Crystal & System & Functional & Remark & Result \\
\hline
bare Si(100), with buckled dimers (p(2×2)) & surface Si atom (bonded to 3 Si, and to C of the adsorbate; 0.3 Å below the adsorbate-free surface's top heavy atom) beside intact adsorbed acetylacetone (enol), coverage 0.85 per nm² & r2SCAN on r2SCAN+rVV10 geometries & at best metastable, as a reacted form is lower & ground-state Bader charge of Si 0.70 e; QTAIM charge of Si in the presence of the core hole, including the hole's charge -0.83 e \\
non-crystalline InGaZnO4 & O atom (neighbours Ga at 1.85 Å (which has 4 O), In at 2.08 Å (3 O), In at 2.26 Å (6 O); 3.91 Å from the defect) at an O vacancy holding one H (charge -1; as H on metal; the missing O was bonded to 1 In and 3 Zn; nearest metals Zn at 1.7 Å, Zn at 1.9 Å, Zn at 2.6 Å, In at 3.1 Å and Ga at 3.3 Å) & HSE06 on r2SCAN geometries & such values missed their lab check; a learned potential made the glass; metals trap two of the electrons, and in HSE06 such forms are almost never as stable as charge +1 & oxygen-17 quadrupolar coupling C_Q -3.24 MHz; asymmetry parameter η of the electric field gradient tensor 0.77 \\